DFT results

Within WC, L12 TiCo3 (space group Pm-3m) (+2.4% biaxial strain in the (110) plane, other dimensions held) is found to have a N(E) within ~0.2 eV of EF of 1.161 states/eV per atom, an average vF of 2.310 10⁵ m/s, a DOS spin polarization near EF of -78.25 % and a maximum spin magnetic moment on a single atom of 1.138 Bohr magnetons.
WMoSi2C4 (space group P3m1) (+2% uniaxial strain along [0001]) was studied in optB88-vdW, where its N(E) within ~0.2 eV of EF equals 0.433 states/eV per atom, its energy relative to the unstrained structure equals 5.912 meV/atom and its uniaxial tensile stress (negative in compression) equals 8.057 GPa.
Sn2AuNi3 (space group P-3m1, #164) was studied in HISS, where its N(E) within ~0.2 eV of EF equals 0.244 states/eV per atom.
ordered Zr0.5Ti0.5NbN2 (space group Pmmm, #47) was studied in MVS, where its N(E) within ~0.2 eV of EF equals 0.446 states/eV per atom.
Within LAK, In3Ni2Sr (space group P6/mmm, #191) is found to have a N(E) within ~0.2 eV of EF of 0.696 states/eV per atom.
Within GAM, HfTaCd (space group P4/nmm) (on the lattice of HfTaAg) is found to have a N(E) within ~0.2 eV of EF of 0.699 states/eV per atom.
Within rSCAN, ordered ScTe0.5Se0.5 (space group P-6m2, #187) is found to have a N(E) within ~0.2 eV of EF of 0.645 states/eV per atom and an average vF of 3.069 10⁵ m/s.
Within DFT-HSE06, Sc6Y2C (space group Fm-3m, #225) is found to have a N(E) within ~0.2 eV of EF of 1.157 states/eV per atom.
tungsten diarsenide (space group C2/m, #12) was studied in optB86b-vdW, where its N(E) within ~0.2 eV of EF equals 0.386 states/eV per atom.
ZnPtBa2 (space group Amm2, #38) (in the Sr2PtZn lattice) was studied in DFT-HSE06, where its N(E) within ~0.2 eV of EF equals 0.631 states/eV per atom and its average vF equals 4.121 10⁵ m/s.
Within DFT-HSE06, AgYSi (space group P-62m, #189) is found to have a N(E) within ~0.2 eV of EF of 0.095 states/eV per atom.
Within DFT-PBEsol, C40 vanadium disilicide (space group P6222, #180) ([11-20] axis strained by +2.4%, remaining dimensions unchanged) is found to have a N(E) within ~0.2 eV of EF of 0.580 states/eV per atom, an energy relative to the unstrained structure of 8.320 meV/atom and a uniaxial tensile stress (negative in compression) of 8.659 GPa.
Within vdW-DF2, InRh2Fe (space group P4/mmm, #123) (at 3 GPa) is found to have a N(E) within ~0.2 eV of EF of 0.799 states/eV per atom, an average vF of 2.457 10⁵ m/s, a DOS spin polarization near EF of -64.93 % and a maximum spin magnetic moment on a single atom of 3.204 Bohr magnetons.
Within DFT-PBEsol, GaRuTi (space group Imma, #74) (in the ScRuGa lattice) is found to have a N(E) within ~0.2 eV of EF of 1.183 states/eV per atom, a ħω_p (directional average) of 3.384 eV and a product of resistivity and electron mean free path, averaged over directions of 10.73 10⁻¹⁶ Ω m².
Nb2TaC2 (space group Immm, #71) was studied in DFT-HSE06, where its N(E) within ~0.2 eV of EF equals 0.262 states/eV per atom.
NiAu (space group P4/nmm) was studied in PBEsol+SOC, where its N(E) within ~0.2 eV of EF equals 1.078 states/eV per atom, its maximum spin magnetic moment on a single atom equals 0.483 Bohr magnetons and its highest atom-resolved orbital moment mL in absolute value equals 0.050 Bohr magnetons.
Within rSCAN, Ga2Al2N3Sb (space group Cm) is found to have a N(E) within ~0.2 eV of EF of 0.182 states/eV per atom.
Pt2HfSe3Te3 (space group P3m1, #156) was studied in rVV10, where its N(E) within ~0.2 eV of EF equals 0.286 states/eV per atom, its polycrystalline shear modulus in the Voigt-Reuss-Hill approximation equals 25.66 GPa, its VRH Young's modulus equals 64.38 GPa, its elastic stiffness constant C11 equals 117.7 GPa, its elastic stiffness constant C12 equals 34.19 GPa and its elastic stiffness constant C13 equals 25.78 GPa.
Within rMS-RPBEl, RuNiSrGe2 (space group I-4m2, #119) is found to have a N(E) within ~0.2 eV of EF of 0.331 states/eV per atom.
Within DFT (LDA), CuAu3 (space group Cmmm, #65) is found to have a N(E) within ~0.2 eV of EF of 0.276 states/eV per atom and an average vF of 12.40 10⁵ m/s.
Within WC, RhV (space group P2/m, #10) (-1% isotropic strain within the (001) plane) is found to have a N(E) within ~0.2 eV of EF of 0.729 states/eV per atom.
Within rVV10, TiS2 (space group R3m) (on the lattice of TiSe2) is found to have a N(E) within ~0.2 eV of EF of 0.992 states/eV per atom and an average vF of 0.903 10⁵ m/s.
ErAuCu4 (space group F-43m) (+2.4% biaxial strain in the (001) plane) was studied in DFT-HSE06, where its N(E) within ~0.2 eV of EF equals 0.392 states/eV per atom, its DOS spin polarization near EF equals -19.00 % and its maximum spin magnetic moment on a single atom equals 3.064 Bohr magnetons.
Within WC, Ru5TaSi4 (space group P4/mmm, #123) (at 2 GPa) is found to have a N(E) within ~0.2 eV of EF of 0.367 states/eV per atom.